## Sr3BaN4Cl2 (P1, #1)
HSE06 results
energy of mixing from Sr2N2Cl and Ba2N2Cl in the C2/c structure: 7.653 meV/atom